First-principles data

When SiPF7 (space group Pmn2_1) is calculated with r2SCAN+rVV10, the formation energy is -3.00 eV per atom. We ran r2SCAN on LaDyTi2O5S2 (space group C2/m) and found that its shear modulus is 60 GPa and its Young's modulus is 154 GPa.